DFT results

Task: estimate the r2SCAN+rVV10 result for FrCuHfSe3 (P21/m).
Answer: francium electric field gradient (V_zz) -22.6 ×10²¹ V/m², EFG asymmetry parameter η at the Fr site 0.41, copper electric field gradient (V_zz) 2.11 ×10²¹ V/m², EFG asymmetry parameter η at the Cu site 0.04, absolute value of the nuclear quadrupole coupling constant of copper 11.2 MHz and highest NQR transition frequency for Cu 5.61 MHz

Task: estimate the r2SCAN+rVV10 result for Fr2CaTe2 (Ibam).
Answer: francium electric field gradient (V_zz) -10.1 ×10²¹ V/m², EFG asymmetry parameter η at the Fr site 0.07, calcium electric field gradient (V_zz) -1.48 ×10²¹ V/m², EFG asymmetry parameter η at the Ca site 0.05, absolute value of the nuclear quadrupole coupling constant of calcium 1.46 MHz and highest NQR transition frequency for Ca 0.313 MHz